Computed values

| compound | system | functional | remark | result |
|---|---|---|---|---|
| bare TiN(100) | ordered monolayer of the thiol C12H23F3S (R-SH → RS* + ½ H2, R = 12,12,12-trifluorododecyl) | r²SCAN+rVV10 on rev-vdW-DF2 geometries | not checked against measurements; a small difference, which magnifies errors | reaction energy per additional molecule as coverage goes from 3.20 to 3.74 nm⁻² (negative if favourable) -2.5 eV; reaction energy per additional molecule as coverage goes from 3.74 to 4.48 nm⁻² (negative if favourable) -2.4 eV |
| clean Al(111) single-crystal surface | ordered monolayer of the phosphonic acid C6H6F9O3P (R-PO(OH)2 → RPO3H* + ½ H2, R = 1H,1H,2H,2H-perfluorohexyl) | rev-vdW-DF2 | not checked against measurements; a thicker slab binds a little more weakly; a small difference, which magnifies errors | reaction energy per additional molecule as coverage goes from 2.42 to 2.90 nm⁻² (negative if favourable) -2.8 eV; reaction energy per additional molecule as coverage goes from 2.90 to 3.63 nm⁻² (negative if favourable) -3.4 eV |
| bare Ir(111) | ordered monolayer of the amine C8H19N (R-NH2 → RNH2*, R = octyl) | r²SCAN+rVV10 on rev-vdW-DF2 geometries | not checked against measurements; a thicker slab probably binds a little more strongly; a small difference, which magnifies errors | reaction energy per additional molecule as coverage goes from 3.93 to 4.49 nm⁻² (negative if favourable) -0.4 eV; reaction energy per additional molecule as coverage goes from 4.49 to 5.24 nm⁻² (negative if favourable) -1.2 eV |
| bare Co(0001) | ordered monolayer of the sulfonic acid C10H5F17O3S (R-SO3H → RSO3* + ½ H2, R = 1H,1H,2H,2H-perfluorodecyl) | rev-vdW-DF2 | not checked against measurements; a small difference, which magnifies errors | reaction energy per additional molecule as coverage goes from 2.72 to 3.17 nm⁻² (negative if favourable) -1.8 eV; reaction energy per additional molecule as coverage goes from 3.17 to 3.81 nm⁻² (negative if favourable) -2.1 eV |